Computed values

At the LAK on r²SCAN geometries level, a Ga atom (bonded to 5 O; 2.84 Å from the defect) at interstitial H (charge +1; as a hydroxyl; nearest metals Ga at 2.4 Å, Ga at 2.4 Å, Ga at 2.8 Å, Ga at 3.0 Å and Ga at 3.1 Å) in non-crystalline Ga-Zn oxide of metal composition Ga:Zn = 5:1 (remark: such values missed their lab check; a learned potential made the glass) shows a ⁷¹Ga quadrupole coupling C_Q (eQV_zz/h) of 21.5 MHz.

According to LAK on r²SCAN geometries, a Ga atom (bonded to 5 O; 3.93 Å from the defect) at an O vacancy holding one H (charge -1; as H on metal; the missing O was bonded to 1 In, 2 Ga and 1 Zn; nearest metals Zn at 2.1 Å, In at 2.2 Å, Ga at 2.2 Å, Ga at 2.8 Å and Zn at 3.1 Å) in a-InGaZnO (In:Ga:Zn = 1:4:1) (remark: such values missed their lab check; a learned potential made the glass; it may ionize in a larger cell; metals trap two of the electrons, and in HSE06 such forms are almost never as stable as charge +1) has a ⁷¹Ga quadrupole coupling C_Q (eQV_zz/h) of -14.0 MHz.

According to HSE06 on r²SCAN geometries, a Ga atom (bonded to 5 O; 3.33 Å from the defect) (the lower in coupling of 2 such) at interstitial H (charge +1; as a hydroxyl; nearest metals Ga at 2.3 Å, Ga at 2.5 Å, Ga at 2.6 Å, In at 2.8 Å and In at 2.9 Å) in non-crystalline In-Ga oxide of metal composition In:Ga = 1:2 (remark: such values missed their lab check; a learned potential made the glass) has a ⁷¹Ga quadrupole coupling C_Q (eQV_zz/h) of -13.2 MHz.

At the r2SCAN level, a Ga atom (bonded to 3 O and 1 H; to 4 O without the defect; 1.71 Å from the defect) at an O vacancy holding one H (charge +1; as H on metal; the missing O was bonded to 3 Ga; nearest metals Ga at 1.9 Å, Ga at 1.9 Å, Ga at 2.2 Å, Ga at 3.2 Å and Ga at 3.4 Å) in amorphous form of Ga2O3 (remark: such values missed their lab check; a learned potential made the glass) shows a ⁷¹Ga quadrupole coupling C_Q (eQV_zz/h) of 19.0 MHz and an EFG asymmetry parameter η of 0.51.

According to r2SCAN, a Ga atom (with a share of the trapped electrons; neighbours O at 1.91, 1.99 and 2.03 Å; H at 1.72 Å; nearest metal In at 2.75 Å; 1.72 Å from the defect) at an O vacancy holding one H (charge -1; as H on metal; the missing O was bonded to 1 In and 2 Ga; nearest metals In at 1.9 Å, Ga at 2.0 Å, Ga at 2.8 Å, Ga at 3.5 Å and Ga at 3.6 Å) in non-crystalline In-Ga oxide of metal composition In:Ga = 1:5 (remark: such values missed their lab check; a learned potential made the glass; it may ionize in a larger cell; metals trap two of the electrons, and in HSE06 such forms are almost never as stable as charge +1) has a ⁷¹Ga quadrupole coupling C_Q (eQV_zz/h) of 15.0 MHz and an EFG asymmetry parameter η of 0.64.

At the r2SCAN level, a Ga atom (bonded to 4 O at 1.83 to 1.87 Å) in non-crystalline Ga-Zn oxide of metal composition Ga:Zn = 1:1 (defect-free, melt-quenched sample 8) (remark: such values missed their lab check; a learned potential made the glass) shows a ⁷¹Ga quadrupole coupling C_Q (eQV_zz/h) of 19.5 MHz and an EFG asymmetry parameter η of 0.15.

At the r2SCAN level, a Ga atom (bonded to 4 O; 3.80 Å from the defect) at an O vacancy holding one H (charge +1; as H on metal; the missing O was bonded to 2 Ga and 1 Zn; nearest metals Ga at 1.9 Å, Zn at 2.0 Å, Ga at 2.5 Å, Ga at 2.5 Å and Zn at 3.5 Å) in non-crystalline Ga-Zn oxide of metal composition Ga:Zn = 2:1 (remark: such values missed their lab check; a learned potential made the glass; includes a lasting rearrangement of the glass) shows a ⁷¹Ga quadrupole coupling C_Q (eQV_zz/h) of 19.5 MHz and an EFG asymmetry parameter η of 0.60.

According to r2SCAN, a Ga atom (bonded to 4 O; to 5 O without the defect; 3.87 Å from the defect) at an O vacancy (charge 0; the missing O was bonded to 2 In and 2 Ga; nearest metals In at 1.9 Å, Ga at 1.9 Å, Ga at 2.4 Å, In at 2.4 Å and In at 3.6 Å) in a-InGaZnO (In:Ga:Zn = 2:3:1) (remark: such values missed their lab check; a learned potential made the glass) has a ⁷¹Ga quadrupole coupling C_Q (eQV_zz/h) of 28.6 MHz and an EFG asymmetry parameter η of 0.35.

According to r2SCAN, a Ga atom (bonded to 4 O; 3.11 Å from the defect) at an O vacancy with one H 4.0 Å away (charge +1; as H on metal; the missing O was bonded to 1 In and 2 Zn; the metals nearest to the vacant site are Zn at 1.8 Å, In at 2.2 Å, Zn at 2.3 Å, In at 2.8 Å and Ga at 3.1 Å) in InGaZnO4 quenched into the amorphous state at 270 K ps⁻¹ (remark: such values missed their lab check; a learned potential made the glass; includes a lasting rearrangement of the glass) has a ⁷¹Ga quadrupole coupling C_Q (eQV_zz/h) of -20.1 MHz and an EFG asymmetry parameter η of 0.33.

At the r2SCAN level, a Ga atom (bonded to 5 O; 3.39 Å from the defect) at an O vacancy (charge 0; the missing O was bonded to 1 In and 2 Ga; nearest metals Ga at 1.5 Å, In at 1.9 Å, Ga at 2.2 Å, Ga at 3.4 Å and Ga at 3.5 Å) in amorphous In-Ga-Zn oxide (In:Ga:Zn = 3:2:1) (remark: such values missed their lab check; a learned potential made the glass; the sign means little, as η is near 1) shows a ⁷¹Ga quadrupole coupling C_Q (eQV_zz/h) of 17.0 MHz and an EFG asymmetry parameter η of 0.98.

According to LAK on r²SCAN geometries, a Ga atom (neighbours O at 1.83, 1.83, 1.90 and 1.92 Å; nearest metal In at 3.22 Å; 2.23 Å from the defect) at interstitial H (charge +1; as a hydroxyl; nearest metals Ga at 2.2 Å, Ga at 2.5 Å, In at 2.7 Å, In at 2.8 Å and Ga at 2.8 Å) in non-crystalline In-Ga oxide of metal composition In:Ga = 2:1 (remark: such values missed their lab check; a learned potential made the glass) has a ⁷¹Ga quadrupole coupling C_Q (eQV_zz/h) of -16.4 MHz and an EFG asymmetry parameter η of 0.77.